| formula | system | method | remark | result |
|---|---|---|---|---|
| diamond(100)-(2×1), with one H on each dimer atom, after adsorbing 7.9 O per nm² | reaction O(g) → O(surface), 1.01 nm² supercell | rev-vdW-DF2//r²SCAN+rVV10 | r2SCAN+rVV10 missed its lab check on metals | mean reaction energy (from zero up to this coverage) -4.93 eV |
| •Si≡O3 defect near the interface of SiO₂ on Si-strained Si₀.₇₅Ge₀.₂₅(001) | 3.6 Å into the amorphous SiO2 from interface 2, total charge 0, reaction: Si• + H2S → Si-SH + H | RPBE | one path at one site in one model; no saddle lies above both ends; not checked against measurements | forward barrier 0.27 eV; reverse barrier 0.00 eV |
| amorphous GaZnO_x (Ga/Zn = 2/1) | O vacancy holding one H (charge 0; as H on metal; the missing O was bonded to 2 Ga and 1 Zn; nearest metals Ga at 1.8 Å, Ga at 1.8 Å, Zn at 2.2 Å, Ga at 3.0 Å and Zn at 3.1 Å) | r2SCAN meta-GGA | not checked against measurements; a learned potential made the glass; this form is never the stable one in HSE06 | standard deviation of the whole ESR pattern from In, Ga and H hyperfine splittings 162.3 mT; standard deviation of the whole ESR pattern from In, Ga and H hyperfine splittings (without the nucleus that adds most) 3.2 mT; participation ratio of the spin (as a share of a cell of about 170 atoms) 0.021 |
| electron-induced fragmentation of PCl₂(hmds) vapor into PCl₂ + hmds⁺ (rearranged) + 2 e⁻ | hmds: bis(trimethylsilyl)amido | PBE0-D3(BJ)//ωB97X-D3(BJ) | not checked against measurements | thermochemical threshold energy at 0 K 9.17 eV |
| α-cristobalite SiO2(101) with 4.9 single silanols per nm² | reaction O-SiCl3* + OH → O-SiCl2(OH)* + Cl (ligand's substitution by a radical; following O-H* + SiCl4 → O-SiCl3* + HCl; the grafted Si is bonded to one O of the surface), 1.63 nm² cell | transition-state theory on rev-vdW-DF2//r²SCAN+rVV10 | not checked against measurements; a barrierless path may exist; a lower path may exist | log10 of the rate of crossing the barrier in s⁻¹ (from the gas at 1 Torr, per free site, 200 °C) 4.9; log10 of the rate of crossing the barrier in s⁻¹ (from the gas at 1 Torr, per free site, 300 °C) 4.6; log10 of the rate of crossing the barrier in s⁻¹ (from the gas at 1 Torr, per free site, 400 °C) 4.4 |
| breaking of the Hf-O bond in a cluster model of HfO₂, HfF₃-OHf(OH)₃, on reaction with F⁻ in the aqueous phase | 3 additional explicit water molecules, 1 M etchant, pathway in which the metal first binds the incoming group | LC-ωPBE-D3(BJ)/SMD//B3LYP-D4 | this method missed its lab check; the change with temperature is unreliable; the metal has fewer neighbors than in many solids, so may react far more easily than its film; the metal may hold too few waters; ωB97M-V's barriers on metals are below measured ones; forms with a further bridge, which can be much lower, were left out | log10 of the Eyring rate per bond in s⁻¹ (80 °C, 1 mol/L of etchant) 2.1 |
| zincblende BAs | Ge incorporated on the B sublattice (Ge(B)), overall spin moment 0 μB when the defect charge is +1, 1 μB when it is 0 | DD-r²SCAN + one-dimensional multiphonon theory with HSE06 coupling | other routes probably dominate; such values missed their lab check badly, and real capture can be far faster | direct multiphonon capture cross-section at 300 K (electron capture at charge +1) 2.2e-14 cm² |
| amorphous ZrF4 | reaction ZrBr* + F* + HBr(g) → ZrBr2* + HF(g) at a top Zr atom (originally bonded to 6 F), 1.39 nm² cell | r²SCAN+rVV10 | not checked against measurements; one site of one small amorphous model | reaction energy of the ligand's uptake 0.67 eV |
| Ge(111) with a single hydrogen atom chemisorbed on each first-layer germanium atom | etch step (*Ge)SiCl3 + H2O(g) → *GeH + SiCl3(OH)(g) (H2O breaking the last Si-Ge back bond), cell area 1.25 nm² | HSE06-D3(BJ)//r²SCAN+rVV10 | r2SCAN+rVV10 missed its lab check on barriers | activation barrier (from the adsorbed state) 1.74 eV; transition-state energy (relative to the separated reactants) 1.55 eV; reverse barrier (from the adsorbed products) 2.10 eV; overall barrier (largest rise from any state to a later one, desorption included) 1.74 eV |
| a free-standing (-111) film of 6 cation layers cut from monoclinic (P21/c) HfO2 | with 2 H2O taken up on each face, doped with 1 Si for Hf per 44 Å² cell, dopants in the second cation layer | one-shot HSE06 on r²SCAN+rVV10 orbitals and geometries | not checked against measurements; sensitive to the arrangement of H; the k-mesh can miss a band edge | ionisation energy (face near the dopants) 6.60 eV; ionisation energy (far face) 7.29 eV; electron affinity (face near the dopants) 0.84 eV; electron affinity (far face) 1.53 eV; theoretical band gap (counting any surface states) 5.76 eV |
| Cl on O's site in amorphous In-Ga-Zn oxide (In:Ga:Zn = 2:3:1) | at an O site originally bonded to Ga at 1.86 Å, Zn at 2.05 Å, In at 2.10 Å, In at 2.30 Å | HSE06 hybrid DFT | a learned potential made the glass; not checked against measurements; one site in one model | Fermi level, counted upwards from the conduction band minimum, at which the ion takes two electrons and parts into a neutral O vacancy and a distant ion (charge +1) 0.17 eV |
| gas-phase protolysis TiHCpCl2 + H2 → TiH2CpCl + HCl | - | ωB97M-V//ωB97X-D3(BJ) | - | Eckart tunneling factor at the highest transition state (100 °C) 1; Eckart tunneling factor at the highest transition state (200 °C) 1; Eckart tunneling factor at the highest transition state (300 °C) 1; Eckart tunneling factor at the highest transition state (400 °C) 1 |